Calculated properties

1. SrPt₂As₂ (space group P2₁/c): DFT-r2SCAN C44 30.2 GPa, C55 41.0 GPa, C66 33.9 GPa, C15 1.6 GPa, C25 -2.7 GPa, C35 -3.9 GPa